Computed values

| formula | symmetry | theory | result |
|---|---|---|---|
| Sc2ZrZn | P4mm | r2SCAN meta-GGA | mean Bader atomic volume of scandium 17.1 Å3; mean Bader atomic volume of zirconium 27.1 Å3; mean Bader atomic volume of zinc 25.0 Å3 |
| EuHI | P4/nmm | r2SCAN+rVV10 | mean Bader atomic volume of europium 20.6 Å3; mean Bader atomic volume of hydrogen 10.0 Å3; mean Bader atomic volume of iodine 43.1 Å3 |
| monoclinic LaS<sub>4</sub>Tl<sub>2</sub>Y | P2/m | r2SCAN+rVV10 | mean Bader atomic volume of thallium 30.5 Å3; mean Bader atomic volume of lanthanum 20.9 Å3; mean Bader atomic volume of yttrium 14.8 Å3; mean Bader atomic volume of sulfur 30.4 Å3 |
| cubic Cu<sub>3</sub>Te<sub>4</sub>Ti | P-43m | r2SCAN+rVV10 | mean Bader atomic volume of copper 16.1 Å3; mean Bader atomic volume of titanium 11.2 Å3; mean Bader atomic volume of tellurium 35.4 Å3 |
| monoclinic CoGe<sub>2</sub>Lu<sub>2</sub> | C2/m | r2SCAN meta-GGA | mean Bader atomic volume of lutetium 15.2 Å3; mean Bader atomic volume of cobalt 16.4 Å3; mean Bader atomic volume of germanium 22.5 Å3 |
| Cu3AuGe | Cmcm | r2SCAN meta-GGA | mean Bader atomic volume of copper 11.7 Å3; mean Bader atomic volume of gold 18.9 Å3; mean Bader atomic volume of germanium 14.8 Å3 |
| ScCu2Si3 | C2/m | r2SCAN meta-GGA | mean Bader atomic volume of scandium 11.4 Å3; mean Bader atomic volume of copper 14.5 Å3; mean Bader atomic volume of silicon 16.3 Å3 |
| Cs2TlCrF6 | Fm-3m | r2SCAN+U | mean Bader atomic volume of cesium 34.4 Å3; mean Bader atomic volume of thallium 26.3 Å3; mean Bader atomic volume of chromium 7.5 Å3; mean Bader atomic volume of fluorine 15.1 Å3 |
| orthorhombic Br<sub>3</sub>CsLiNa | Cmcm | r2SCAN+rVV10 | mean Bader atomic volume of cesium 38.5 Å3; mean Bader atomic volume of sodium 9.4 Å3; mean Bader atomic volume of lithium 3.8 Å3; mean Bader atomic volume of bromine 43.8 Å3 |
| tetragonal Au<sub>4</sub>Ba<sub>2</sub>In<sub>3</sub>Sn | P-4m2 | r2SCAN meta-GGA | mean Bader atomic volume of barium 27.5 Å3; mean Bader atomic volume of gold 29.1 Å3; mean Bader atomic volume of indium 22.4 Å3; mean Bader atomic volume of tin 25.5 Å3 |
| tetragonal Co<sub>2</sub>Nb<sub>2</sub>Pd | P4/mbm | r2SCAN meta-GGA | mean Bader atomic volume of niobium 13.2 Å3; mean Bader atomic volume of cobalt 13.4 Å3; mean Bader atomic volume of palladium 18.0 Å3 |
| triclinic Ag<sub>2</sub>AlF<sub>6</sub>Pd | P-1 | r2SCAN meta-GGA | mean Bader atomic volume of silver 17.6 Å3; mean Bader atomic volume of palladium 17.1 Å3; mean Bader atomic volume of aluminum 3.0 Å3; mean Bader atomic volume of fluorine 12.1 Å3 |
| monoclinic Cs<sub>2</sub>Se<sub>2</sub>SnTe | C2/m | r2SCAN+rVV10 | mean Bader atomic volume of cesium 41.8 Å3; mean Bader atomic volume of tin 22.9 Å3; mean Bader atomic volume of tellurium 57.7 Å3; mean Bader atomic volume of selenium 45.1 Å3 |
| monoclinic FrS<sub>8</sub>Y<sub>5</sub> | C2/m | r2SCAN+rVV10 | mean Bader atomic volume of francium 42.6 Å3; mean Bader atomic volume of yttrium 14.6 Å3; mean Bader atomic volume of sulfur 33.0 Å3 |
| tetragonal CaCoLaY<sub>2</sub> | P4/mmm | r2SCAN meta-GGA | mean Bader atomic volume of calcium 21.6 Å3; mean Bader atomic volume of lanthanum 33.1 Å3; mean Bader atomic volume of yttrium 33.3 Å3; mean Bader atomic volume of cobalt 38.0 Å3 |
| tetragonal Ge<sub>2</sub>Pd<sub>2</sub>Sr | P4/nmm | r2SCAN meta-GGA | mean Bader atomic volume of strontium 18.1 Å3; mean Bader atomic volume of palladium 21.4 Å3; mean Bader atomic volume of germanium 19.0 Å3 |
| cubic F<sub>6</sub>Fr<sub>3</sub>Zn | Fm-3m | r2SCAN meta-GGA | mean Bader atomic volume of francium 38.0 Å3; mean Bader atomic volume of zinc 7.5 Å3; mean Bader atomic volume of fluorine 15.8 Å3 |
| triclinic C<sub>30</sub>H<sub>32</sub>N<sub>2</sub>O<sub>8</sub> | P-1 | r2SCAN+rVV10 | mean Bader atomic volume of carbon 9.3 Å3; mean Bader atomic volume of hydrogen 6.3 Å3; mean Bader atomic volume of oxygen 14.8 Å3; mean Bader atomic volume of nitrogen 13.8 Å3 |
| CaY2Mg3 | P4/mmm | r2SCAN meta-GGA | mean Bader atomic volume of calcium 18.0 Å3; mean Bader atomic volume of yttrium 24.3 Å3; mean Bader atomic volume of magnesium 35.6 Å3 |
| tetragonal B<sub>2</sub>MnMo<sub>2</sub> | P4/mbm | r2SCAN meta-GGA | mean Bader atomic volume of molybdenum 12.8 Å3; mean Bader atomic volume of manganese 10.0 Å3; mean Bader atomic volume of boron 8.8 Å3 |
| triclinic CoFr<sub>2</sub>Li<sub>2</sub>O<sub>4</sub> | P-1 | r2SCAN+U | mean Bader atomic volume of francium 36.0 Å3; mean Bader atomic volume of lithium 3.1 Å3; mean Bader atomic volume of cobalt 9.1 Å3; mean Bader atomic volume of oxygen 17.5 Å3 |
| cubic BaO<sub>3</sub>Ta | Pm-3m | r2SCAN meta-GGA | mean Bader atomic volume of barium 21.1 Å3; mean Bader atomic volume of tantalum 10.1 Å3; mean Bader atomic volume of oxygen 12.4 Å3 |
| BiCrO4 | Cmmm | r2SCAN+U | mean Bader atomic volume of bismuth 12.4 Å3; mean Bader atomic volume of chromium 8.0 Å3; mean Bader atomic volume of oxygen 12.5 Å3 |
| rhombohedral Br<sub>6</sub>In<sub>2</sub>RbSc | R-3 | r2SCAN+rVV10 | mean Bader atomic volume of rubidium 29.2 Å3; mean Bader atomic volume of scandium 10.2 Å3; mean Bader atomic volume of indium 36.1 Å3; mean Bader atomic volume of bromine 38.9 Å3 |